DFT results

formula	space group	system	functional	remark	result
Cs2CuVS4	Fddd	-	r²SCAN+rVV10	-	−ΔE_rxn for O2 uptake 4.55 eV per molecule; first-step gravimetric O2 capacity 12.2 %
K2Te3	Pnma	-	r²SCAN+rVV10	-	−ΔE_rxn for O2 uptake 3.86 eV per molecule; first-step gravimetric O2 capacity 5.2 %
KAsSe2	Cc	-	r²SCAN+rVV10	-	−ΔE_rxn for O2 uptake 3.97 eV per molecule; first-step gravimetric O2 capacity 11.8 %
HgSe3S3	P-1	-	r²SCAN+rVV10	the crystal is unstable	−ΔE_rxn for O2 uptake 3.69 eV per molecule
CsAlTe3	P2_1/c	-	r²SCAN+rVV10	the crystal is unstable	−ΔE_rxn for O2 uptake 9.15 eV per molecule
InN	-	-	r²SCAN	-	−ΔE_rxn for O2 uptake 5.92 eV per molecule; first-step gravimetric O2 capacity 18.6 %
TlBiGeS4	P21/c	-	r²SCAN+rVV10	-	−ΔE_rxn for O2 uptake 4.36 eV per molecule; first-step gravimetric O2 capacity 5.2 %
KAs2Te	Pnma	-	r²SCAN+rVV10	the crystal is unstable	−ΔE_rxn for O2 uptake 5.06 eV per molecule
Tl2CdSe4	I-4	-	r²SCAN+rVV10	the crystal is unstable	−ΔE_rxn for O2 uptake 3.13 eV per molecule
LiTcN2	P6_3/mmc	-	r²SCAN	-	−ΔE_rxn for O2 uptake 5.11 eV per molecule; first-step gravimetric O2 capacity 18.1 %
RhIrTe4	P-3m1	-	r²SCAN	the crystal is unstable	−ΔE_rxn for O2 uptake 2.84 eV per molecule
Na11Pt2Au7	Cm	species: O2	r²SCAN	-	−ΔE_rxn for O2 uptake 7.54 eV per molecule; first-step gravimetric O2 capacity 1.2 %
CaZn2P2	P-3m1	-	r²SCAN	-	−ΔE_rxn for O2 uptake 7.71 eV per molecule; first-step gravimetric O2 capacity 18.3 %
chalcopyrite CuGaSe2	-	species: O2	r²SCAN	-	−ΔE_rxn for O2 uptake 4.48 eV per molecule; first-step gravimetric O2 capacity 4.1 %
WP2	C2/m	-	r²SCAN	the crystal is unstable	−ΔE_rxn for O2 uptake 6.05 eV per molecule
Dy2Au3Si3	Amm2	-	r²SCAN	-	−ΔE_rxn for O2 uptake 9.65 eV per molecule; first-step gravimetric O2 capacity 4.0 %